Calculated properties

With r2SCAN-D4/SMD//B3LYP-D4 with no outer waters, we obtain for the aqueous conversion of [Co(NH3)3(OH)]⁺ (tetrahedral, quartet) to [Co(NH3)3(OH)(H2O)]⁺ (square pyramidal, doublet) (balanced by liquid water) (remark: not checked against measurements) a ΔG⦵ at 25 °C of 42.7 kJ mol⁻¹.